crystal & symmetry & case & functional & remark & result \\
\hline
orthorhombic BaSrAu$_{3}$Pb$_{4}$As & Pmm2 & - & hybrid DFT (HSE06) & - & electronic DOS in a window of about ±0.2 eV centered on the Fermi energy 0.390 states/eV per atom \\
monoclinic Ge$_{3}$Sn$_{3}$S$_{4}$Se$_{2}$ & C2/m & - & PET-MAD-S 1.6 (machine-learned potential) & - & bulk elastic modulus 42 GPa \\
HoIr$_3$Cu$_2$ & P6/mmm, no. 191 & on the lattice of HoCo3Cu2 & DFT (r2SCAN) & - & electronic DOS in a window of about ±0.2 eV centered on the Fermi energy 1.439 states/eV per atom; spin polarization around the Fermi energy -41.26 %; largest local magnetic moment (spin contribution) 3.683 μ_B \\
Mg4SSe2Te & C2 & - & SCAN & doubtful: it includes the strain energy of another functional's geometry & formation energy -1.36 eV atom⁻¹ \\